Within HISS, Zr3C2 (#166) is found to have a density of states N(E) averaged over approximately EF ± 0.4 eV of 0.405 states/eV per atom. Within DFT (r2SCAN), a neutral Fe-on-S antisite in NaFeS2O8 (C2/m) (36-atom cell) (remark: not the ground state) is found to have an average outward displacement of the defect's nearest neighbors of 0.159 Å and a maximum change in position of a host atom of 0.216 Å.